formula	symmetry	method	result
ScTiSbO<sub>6</sub>	P-31c, no. 163	DFT (r2SCAN)	mean Bader effective charge Q<sub>B</sub> of Sc 2.21 e; mean Bader effective charge Q<sub>B</sub> of Ti 2.36 e; mean Bader effective charge Q<sub>B</sub> of Sb 3.07 e; mean Bader effective charge Q<sub>B</sub> of O -1.27 e
PbIn<sub>2</sub>I<sub>8</sub>	C2/m, no. 12	r2SCAN+rVV10	mean Bader effective charge Q<sub>B</sub> of Pb 1.01 e; mean Bader effective charge Q<sub>B</sub> of In 1.15 e; mean Bader effective charge Q<sub>B</sub> of I -0.41 e
PbBiO<sub>2</sub>(NO<sub>3</sub>)	Cm, no. 8	r2SCAN+rVV10	mean Bader effective charge Q<sub>B</sub> of Pb 1.44 e; mean Bader effective charge Q<sub>B</sub> of Bi 1.95 e; mean Bader effective charge Q<sub>B</sub> of N 0.89 e; mean Bader effective charge Q<sub>B</sub> of O -0.86 e
LaRhAl<sub>6</sub>	P4/mmm, no. 123	DFT (r2SCAN)	mean Bader effective charge Q<sub>B</sub> of La 1.33 e; mean Bader effective charge Q<sub>B</sub> of Rh -3.90 e; mean Bader effective charge Q<sub>B</sub> of Al 0.52 e